First-principles data

| crystal | symmetry | case | functional | remark | result |
|---|---|---|---|---|---|
| Rh (metallic rhodium) | Fm-3m, No. 225 | substitutional titanium | LAK + defect scattering theory | - | residual resistivity per atomic percent in the dilute limit 2.72 μΩ cm per at.% |
| H3PO4-aided aqueous reaction of water with the SiO2 model cluster Si(OSiH3)2(OH)-OSiH3 that breaks the Si–O bond | - | 3 added explicit waters, c(etchant) = 1 mol/L, along the associative path | ωB97M-V/SMD//B3LYP-D4 | this method missed its lab check; the change with temperature is unreliable | Gibbs energy of activation at 80 °C taken as the largest increase from the reactants or any preceding minimum 84.5 kJ mol⁻¹; log10 of the Eyring rate constant per bond (s⁻¹) at 80 °C and 1 M etchant 0.4; Gibbs energy of activation at 160 °C taken as the largest increase from the reactants or any preceding minimum 102.9 kJ mol⁻¹; log10 of the Eyring rate constant per bond (s⁻¹) at 160 °C and 1 M etchant 0.5 |